Simulation summary

At the r2SCAN+U level, MnSb2O6 (P321) shows a shear modulus of 71 GPa and an elastic modulus of 186 GPa.
According to r2SCAN+U, Ca7Mn8SbTe8O48 (P1) (remark: the magnetic order is undecided) has a highest magnetic moment on any atom of 3.32 μ_B, a magnetisation μ0M of 0.01 T and an energy gain of the FM state over the most stable alternative spin configuration of -1 meV per magnetic atom.